DFT results

| formula | symmetry | functional | magnetization M [μB per atom] |
|---|---|---|---|
| elemental selenium | #164 | r²SCAN+D4 | 0.0 |
| caesium tetraiodomercurate | #11 | DFT-r2SCAN | 0.0 |
| LiScCu₂Sb₂ | #115 | DFT-HSE06 | 0.0 |
| PbBi | #38 | DFT-r2SCAN | 0.0 |
| CsLa(CN2)2 | R-3m | DFT-r2SCAN | 0.0 |
| LiBe₂F₅ | #15 | r²SCAN+rVV10 | 0.0 |
| Hf₄N₃ | #166 | DFT-r2SCAN | 0.0 |
| Ta₃VBC₃ | #63 | DFT-PBEsol | 0.0 |
| HgCdAsBr | #51 | r²SCAN+rVV10 | 0.0 |
| Hf₂Zr₃Si₃B | #193 | DFT-r2SCAN | 0.0 |
| Cs₄HfSiP₄ | #5 | r²SCAN+rVV10 | 0.0 |
| (NO)(ClF₂) | #11 | HSE06+D3 | 0.0 |
| Be₃Al₃C₃N | #166 | DFT-r2SCAN | 0.0 |
| Tl4BSe2SCl | Cm | DFT-r2SCAN | 0.0 |
| ThSbAs | #129 | r²SCAN+rVV10 | 0.0 |
| NaGaS₂ | #140 | r²SCAN+rVV10 | 0.0 |
| CeCoSi₂ | #63 | DFT-PBE | 0.0 |
| low-cristobalite gallium(III) phosphate | - | r²SCAN+D4 | 0.0 |
| PdP₄S₅ | #11 | r²SCAN+rVV10 | 0.0 |
| SrAs₂ | #139 | r²SCAN+rVV10 | 0.0 |
| Ga2GeS5 | C2 | DFT-r2SCAN | 0.0 |
| trirutile zinc tantalate | - | r²SCAN+D4 | 0.0 |
| SbOF | Ama2 | r²SCAN+D4 | 0.0 |
| BaSi6ON8 | Imm2 | DFT-r2SCAN | 0.0 |
| L12 Ni₃Sn | #221 | DFT-PBE | 0.0 |
| Zr₂Ga | #140 | DFT-r2SCAN | 0.0 |
| ordered Mg₀.₅Zn₀.₅Te | #115 | r²SCAN+rVV10 | 0.0 |
| MgAgGe | #129 | DFT-PBEsol | 0.0 |
| AcGeSb | #63 | r²SCAN+rVV10 | 0.0 |
| Na3LiGa4Te8 | P-4 | r²SCAN+rVV10 | 0.0 |
| In₇Zr₂Se₆Cl₉ | #174 | HSE06+D3 | 0.0 |
| Au3N | Pm-3m | DFT-r2SCAN | 0.0 |